First-principles data

HISS gives Ta3In (P4/mmm) a lowest optical phonon at the zone centre (negative if imaginary) of 116.6 cm⁻¹.

MACE-MPA-0 (machine-learned potential) gives Cu2ZnGeTe4 (I-4) (-1% biaxial strain in the (001) plane) a lowest optical phonon at the zone centre (negative if imaginary) of 52.89 cm⁻¹.